Formula & Symmetry & System & observed & Theory & Result \\
\hline
tetragonal cesium gold tin antimonide CsAuSn₂Sb & I4mm & - & - & DFT-r2SCAN & average volume per atom 30.3 Å^3/atom \\
okayamalite (Ca₂SiB₂O₇) & - & - & - & DFT-r2SCAN & computed minimum direct band gap 6.75 eV \\
hexagonal potassium silver selenide KAgSe & P6₃/mmc & - & KAgSe (PbFCl type, P4/nmm): density = 4.84 g/cm³ (X-ray density, X-ray diffraction) & DFT-r2SCAN & density ρ 4.58 g/cm³; E_hull (compound itself excluded from the hull) -18 meV atom⁻¹; E_coh 2.90 eV atom⁻¹ \\
LiOH·3H2O & P1 & - & - & r2SCAN+D4 & computed electronic band gap 5.16 eV \\
SrPtO3 & P63/mmc & - & - & DFT-HSE06 & magnetization M 0.00 μ_B/atom \\
LiLaGdTe3 & Cmcm & - & - & DFT-PBE & density ρ 6.27 g/cm³; E_hull (compound itself excluded from the hull) 32 meV atom⁻¹; E_coh 4.18 eV atom⁻¹; N(E_F) 1.03 per eV per atom \\
tetragonal neodymium osmium silicide Nd₂Os₃Si₃ & P4/nmm & no spin & - & DFT-r2SCAN & average volume per atom 18.7 Å^3/atom \\
cubic iron cobalt silicide Fe₃Co₄Si & Im-3m & transition: Curie & - & PBE linear response, mean field & Curie temperature T_C in the mean-field approximation (linear-response method) 1934 K \\